We ran DFT (r2SCAN) on double perovskite Sr₂InNbO₆ (P2₁/c) and found that its stiffness coefficient c44 is 86.5 GPa, its stiffness coefficient c55 is 80.7 GPa, its stiffness coefficient c66 is 77.5 GPa, its stiffness coefficient c15 is 0.8 GPa, its stiffness coefficient c25 is -3.1 GPa and its stiffness coefficient c35 is 3.8 GPa.